DFT results

With r2SCAN, we obtain for Si on O's site in monoclinic HfO2 in P21/c (on the 4e site with 3 Hf + 1 O neighbours at a mean 2.19 Å) a shortest Si–Hf bond length, q = -4 of 2.40 Å and a Δr(Si) from the lattice site, q = -4 of 1.29 Å. Calculations on Si on O's site in HfZrO4 in Cmmm (on the 4g site with 1 Hf + 2 Zr neighbours at a mean 2.10 Å) with r2SCAN yield a shortest Si–Hf bond length, q = -2 of 2.51 Å, a Δr(Si) from the lattice site, q = -2 of 1.32 Å, a shortest Si–Hf bond length, q = -3 of 2.52 Å and a Δr(Si) from the lattice site, q = -3 of 1.35 Å.